Fe3Ge2 [P-6m2, No. 187] / r²SCAN with spin–orbit coupling / spin contribution to the magnetization 1.18 T; vs lab value: Fe1.5Ge (alloy, Ni2In type, P63/mmc): saturation moment per atom 0.84 μB